Computed values

At the DFT-r2SCAN level, BaCuTe2 (I-4m2, tetragonal) (remark: without LO-TO splitting) shows a top optical phonon of 164 cm-1.

According to HSE06+D3, S3Se5 (P1, triclinic) (pressure: 6 GPa) (remark: without LO-TO splitting) has a top optical phonon of 437 cm-1.